PBE0-D3(BJ)//ωB97X-D3(BJ) run on the gas-phase dissociative electron attachment e⁻ + SiH3(dmae) → SiH3⁻ + dmae, dmae: 2-dimethylaminoethoxo (remark: not checked against measurements) finished: thermodynamic threshold (T = 0 K) = 3.07 eV
B2GP-PLYP-D3(BJ)//ωB97X-D3(BJ) run on the gas-phase dissociative ionization e⁻ + SiF2(SMe) → SiF(SMe) + F⁺ + 2 e⁻ (remark: not checked against measurements) finished: thermodynamic threshold (T = 0 K) = 22.00 eV
CCSD(T)//ωB97X-D3(BJ) run on gas-phase EI fragmentation SbI3 + e⁻ → [SbI2]⁺ + I + 2e⁻ (remark: not checked against measurements) finished: thermodynamic threshold (T = 0 K) = 9.72 eV
CCSD(T)//ωB97X-D3(BJ) run on the gas-phase dissociative electron attachment e⁻ + SbH2(vinyl) → SbH2⁻ + C2H3 (remark: not checked against measurements) finished: thermodynamic threshold (T = 0 K) = 1.38 eV
B2GP-PLYP-D3(BJ)//ωB97X-D3(BJ) run on gas-phase electron-impact dissociative ionization IrBr + e⁻ → Ir⁺ + Br + 2e⁻ (remark: not checked against measurements; includes a large, rough spin-orbit shift; a ground state's spin is unsure) finished: thermodynamic threshold (T = 0 K) = 11.83 eV
B2GP-PLYP-D3(BJ)//ωB97X-D3(BJ) run on Ru–Cl bond scission on electron attachment to gas-phase RuCl giving Ru⁻ and neutral Cl (remark: not checked against measurements; includes a large, rough spin-orbit shift; an atom's spin-orbit lowering may be too small) finished: thermodynamic threshold (T = 0 K) = 2.81 eV
r2SCAN-D4//ωB97X-D3(BJ) run on the gas-phase ion-pair formation e⁻ + CoCl2(PMe3) → CoCl(PMe3)⁺ + Cl⁻ + e⁻ (remark: not checked against measurements) finished: thermodynamic threshold (T = 0 K) = 7.14 eV
r2SCAN-D4//ωB97X-D3(BJ) run on gas-phase dissociative electron attachment e⁻ + 2-C4F8 → CF3CFCCF3⁻ + F, parent molecule: (E)-octafluoro-2-butene (remark: not checked against measurements) finished: thermodynamic threshold (T = 0 K) = 1.81 eV
B2GP-PLYP-D3(BJ)//ωB97X-D3(BJ) run on dissociative electron attachment to gas-phase Ru(CO)4(N2) producing Ru(CO)3(N2)⁻ and CO (remark: not checked against measurements) finished: thermodynamic threshold (T = 0 K) = -0.45 eV
r2SCAN-D4//ωB97X-D3(BJ) run on the gas-phase dissociative ionization e⁻ + Mn2(CO)10 → Mn(CO)5⁺ + Mn(CO)5 + 2 e⁻ (remark: the double hybrid and the other functionals disagree) finished: thermodynamic threshold (T = 0 K) = 9.56 eV
ωB97M-V//ωB97X-D3(BJ) run on Cl atom elimination from GeFCl3 upon gas-phase electron capture to leave the GeFCl2⁻ anion (remark: not checked against measurements) finished: thermodynamic threshold (T = 0 K) = -0.03 eV
CCSD(T)//ωB97X-D3(BJ) run on gas-phase dissociative electron attachment e⁻ + W(OMe)2 → W(OMe)⁻ + OCH3 (remark: not checked against measurements; a ground state's spin is unsure) finished: thermodynamic threshold (T = 0 K) = 4.39 eV